Crystal & Space group & Case & Functional & Remark & Result \\
\hline
C15 LaCo2 & Fd-3m & - & PBEsol+SOC & - & density of states within about 0.4 eV of the Fermi level 1.386 states/eV per atom; largest spin moment on one atom 0.763 μB; largest orbital moment on one atom, in size 0.066 μB \\
tetragonal Sr-Ca compound SrCa₁₁ & P4/mmm & neutral Ca vacancy (site 3 of 5), supercell of 24 atoms & r2SCAN-L & - & density of states within about 0.4 eV of the Fermi level 1.214 states/eV per atom \\
BaRuO3 & P63mc & F substituting for O, 8.33% F & r²SCAN & doubtful: the cells may differ in a second way, such as a distortion that only some of them made, so their differences needn't come from the stated change & density of states within about 0.4 eV of the Fermi level 0.508 states/eV per atom \\
rhombohedral Ti₄MoC₄N & R3̄m & Bi incorporated on the Mo sublattice, 1 of 4 replaced & HSE & - & density of states within about 0.4 eV of the Fermi level 0.255 states/eV per atom \\
tetragonal zirconium gallium selenide (ZrGaSe) & P4/nmm & - & r2SCAN+SOC & - & density of states within about 0.4 eV of the Fermi level 0.465 states/eV per atom \\
rhombohedral Ba-Mg compound Ba₂Mg₁₇ & R3̄m & - & vdW-DF-cx & - & density of states within about 0.4 eV of the Fermi level 0.497 states/eV per atom \\
monoclinic Mg-Zr-Ru compound MgZr₃Ru₄ & C2/m & - & r²SCAN & - & density of states within about 0.4 eV of the Fermi level 0.482 states/eV per atom \\
tetragonal La-Co-Ga compound LaCoGa₆ & P4/mmm & In incorporated on the Ga sublattice (next to 2 Co and 3 Ga), 1 of 24 replaced & vdW-DF3-opt1 & - & density of states within about 0.4 eV of the Fermi level 0.413 states/eV per atom \\
tetragonal Nb-Rh compound NbRh & P4/mmm & - & GGA-PBEsol & - & density of states within about 0.4 eV of the Fermi level 0.838 states/eV per atom \\
tantalum telluride (Ta₂Te₃) & - & neutral Te vacancy (site 3 of 3) in a sheet, supercell of 30 atoms & r²SCAN & - & density of states within about 0.4 eV of the Fermi level 0.376 states/eV per atom \\
Rh2CuAl8 & C2/m & Si substituting for Al (13-fold site), 1 in 24 & HSE & - & density of states within about 0.4 eV of the Fermi level 0.216 states/eV per atom \\
In3Te4 & R-3m & Al substituting for In (site 1 of 2), 1 in 12 & r2SCAN+D3(BJ) & doubtful & density of states within about 0.4 eV of the Fermi level 0.226 states/eV per atom \\
tetragonal V-Fe-Pt compound V₃FePt₁₂ & P4/mmm & Au incorporated on the Pt sublattice (site 2 of 5), Au doping level: 4.17% & vdW-DF-cx & - & density of states within about 0.4 eV of the Fermi level 1.114 states/eV per atom; spin polarisation near the Fermi level 22.91 %; net spin moment of the cell 15.35 μB; largest spin moment on one atom 3.208 μB \\
Mg2Au9 & P-1 & neutral Au vacancy (site 1 of 5), 33-atom cell & GGA-PBEsol & - & density of states within about 0.4 eV of the Fermi level 0.271 states/eV per atom \\
hexagonal yttrium platinum arsenide (YPtAs) & P6₃/mmc & La incorporated on the Y sublattice (site 1 of 2), 1 of 12 replaced & HSE & - & density of states within about 0.4 eV of the Fermi level 0.195 states/eV per atom \\
tetragonal Rh-Ni-Al compound RhNiAl₂ & P4/mmm & Fe incorporated on the Al sublattice (site 1 of 2), 1 of 12 replaced & r²SCAN & - & density of states within about 0.4 eV of the Fermi level 0.456 states/eV per atom; spin polarisation near the Fermi level -8.55 %; net spin moment of the cell 4.348 μB; largest spin moment on one atom 3.266 μB \\
rhombohedral Ag-In-Sn compound Ag₁₂In₆Sn & R3̄ & - & r2SCAN+D3(BJ) & - & density of states within about 0.4 eV of the Fermi level 0.310 states/eV per atom \\
rhombohedral titanium zinc cobalt nitride (Ti₁₂Zn₁₁CoN₄) & R3̄m & - & vdW-DF2 & - & density of states within about 0.4 eV of the Fermi level 0.754 states/eV per atom \\
CrPt2Al4 & C2/m & Si substituting for Al (11-fold site), 1 in 24 & r²SCAN & - & density of states within about 0.4 eV of the Fermi level 0.171 states/eV per atom; spin polarisation near the Fermi level -1.22 %; largest spin moment on one atom 3.290 μB \\
hexagonal barium gold oxide (BaAuO₂) & P6₃/mmc & S incorporated on the O sublattice, 1 of 16 replaced & HSE & doubtful: the cells may be in different spin or electronic states, so their differences needn't come from the stated change & density of states within about 0.4 eV of the Fermi level 0.786 states/eV per atom \\
orthorhombic Pd-Au-In compound PdAu₅In₂ & Pbam & Zn incorporated on the In sublattice, Zn doping level: 12.5% & HSE & - & density of states within about 0.4 eV of the Fermi level 0.278 states/eV per atom \\
Zr3MoRu2Si3 & Cm & neutral Si-on-Ru antisite, 27-atom cell & vdW-DF & - & density of states within about 0.4 eV of the Fermi level 0.416 states/eV per atom \\
monoclinic MoPAs & C2/m & Se incorporated on the P sublattice, 1 of 12 replaced & optB88-vdW & - & density of states within about 0.4 eV of the Fermi level 0.352 states/eV per atom \\
tetragonal Ag-Zn-Ga compound AgZnGa & I4mm & - & GGA-PBEsol & - & density of states within about 0.4 eV of the Fermi level 0.231 states/eV per atom \\